Simulation summary

- the reaction CH3C* → CH3* + C* on Al/Ni-terminated NiAl(110): r2SCAN+rVV10//rev-vdW-DF2 (remark: not checked against measurements) reaction energy E_rxn, non-interacting separate adsorbates 0.48 eV
- dissociation of Ru(acac)2* into Ru(CH3C(O)CHC(CH2)O)(acac)* and H* on the Ru(0001) surface, acac: acetylacetonate: optB88-vdW//rev-vdW-DF2 (remark: this method puts whole depositions too far uphill) reaction energy E_rxn, non-interacting separate adsorbates -0.61 eV
- dissociation of adsorbed Co(cyclo[CCHCHCHCH])(CO)2 into Co(CO)2* and cyclo[CCHCHCHCH]* on Co(0001): rev-vdW-DF2 (remark: this method puts whole depositions too far uphill) reaction energy E_rxn, non-interacting separate adsorbates 0.64 eV
- amorphous Al2O3 with 7.2 OH per nm², reaction [C5H7O2]* + Mo(MeCp)(CO)2(NO) → [C5H7O2]Mo(MeCp)(CO)(NO)* + CO (Mo(MeCp)(CO)2(NO) = dicarbonyl(methylcyclopentadienyl)(nitrosyl)molybdenum) at a full inhibitor layer of acetylacetone (enol) (bound by Hacac + OH* → C5H7O2* + H2O; 3.6 per nm²), less one molecule per cell,, 1.11 nm² cell: ωB97M-V//r2SCAN+rVV10 (remark: not checked against measurements; one patch of a glass that a learned potential made; the slab has a lower form) ΔEr for forming the adsorbed products from the non-interacting reactants 1.02 eV, reaction energy including product desorption, relative to the separated reactants 1.04 eV
- fragmentation Ta(HBr)(NH)Br2(a) → Ta(NH)Br2(a) + HBr(a) on (10-11)-oriented ε-TaN with nitrogen termination: RPBE//rev-vdW-DF2 (remark: this method puts whole depositions too far uphill) reaction energy E_rxn, non-interacting separate adsorbates -0.44 eV
- reaction Mo(C6H6)* → Mo(cyclo[CCHCHCHCHCH])* + H* on Si-terminated tetragonal MoSi2(112) precovered with 9.7 Si per nm², cell cross-section 1.24 nm^2: optB88-vdW//rev-vdW-DF2 (remark: this method puts whole depositions too far uphill; the surface itself rearranges; the layer rearranges into a lower form than its reference; the layer has a lower arrangement that the search missed) reaction energy E_rxn, non-interacting separate adsorbates 0.39 eV
- decomposition of adsorbed C2H4 to adsorbed CH2CH and adsorbed H on silicon-terminated TiSi(210) (indexed with b < c < a): r2SCAN+rVV10//rev-vdW-DF2 (remark: not checked against measurements) reaction energy E_rxn, non-interacting separate adsorbates -0.15 eV
- fragmentation of a C6 chain adsorbed on Mo(321) into 2 surface-bound CCC species, chain-C6: a chain of bare carbon atoms: RPBE//rev-vdW-DF2 (remark: not checked against measurements) reaction energy E_rxn, non-interacting separate adsorbates -0.42 eV